1. NbHfCo<sub>4</sub>Si<sub>4</sub> (Cmmm, orthorhombic): r2SCAN average nearest-neighbor distance around Nb (CN = 16) 2.923 Å
2. ordered Ta<sub>0.75</sub>Nb<sub>0.25</sub>VAl (Pmm2, orthorhombic): r2SCAN average nearest-neighbor distance around Nb (CN = 16) 3.014 Å